Simulation summary

Crystal, Space group, System, Theory, Remark, Ionization potential (IP) [eV]
Mg₂InSbO₆, "R3, #146", "(11-20) facet, top layer O, then O and O, from the bulk band edges", r2SCAN, -, 7.97
Sn₂Se₃S, "P-1, #2", "(10-1) facet, top layer Se (out of Sn₂Se₃), then S, Sn₂Se₂ (out of Sn₂Se₃) and Sn₂Se₃, from the bulk band edges", r2SCAN+rVV10, -, 6.69
YScO3, Ibca, "(111) surface, ending in O over 2 O, from the bulk band edges", r2SCAN, -, 6.25
bixbyite yttrium oxide, -, "(201) facet, top layer O, then Y, YO₂, 2 O and O, from the bulk band edges", r2SCAN, -, 6.07
InAlN2, Pmc21, "(010) surface, ending in InN over Al, from the bulk band edges", r2SCAN, -, 5.49
K₂NaGaP₂, "Ibam, #72", "(011) facet, top layer P, then K, from the bulk band edges", HSE06, -, 4.18
corundum-type Mg₄Nb₂O₉, -, "(0001) facet, top layer Mg, then 3 O, from the bulk band edges", r2SCAN, -, 5.76
SnSe₅, "C2/m, #12", "(001) facet, top layer Se, then Sn, from the bulk band edges", r2SCAN+rVV10, -, 6.26
α-calcium pentafluoroaluminate, -, "(110) facet, top layer F, then F and Ca, from the bulk band edges", r2SCAN, -, 9.33
tetragonal La-1111, -, "(113) facet, top layer a half layer of Fe₂As₂, then La, 2 O, La, Fe₂As₂ and La, from the bulk band edges", r2SCAN, -, 3.53
La4Cu3MoO12, P21/m, "(001) surface, ending in O over La2MoO5, from the bulk band edges", HSE06, -, 6.50
RbTbSe₂, "R-3m, #166", "(10-11) facet, top layer a half layer of Rb, then Se, from the bulk band edges", r2SCAN+rVV10, 4f levels left out, 4.44